Ru2CuO6 [P42/mnm, no. 136], (100) surface, 9.0 Å thin film / hybrid DFT (HSE06) / ionization potential: 6.78 eV
Ba3CaMg2 [P4/mmm, no. 123], (101) surface, 8.2 Å thin film / DFT-PBEsol / surface energy γ: 0.49 J/m²